First-principles data

## InScO3 (P63/mmc), neutral Sc interstitial, 30-atom cell, from the pure elements
PBE results
E_form: 1.0 eV

## NiFe (No. 187), (11-20) facet, 4.9 Å film
PBE results
remark: doubtful: it includes the strain energy of another functional's geometry
surface energy σ: 2.5 J m-2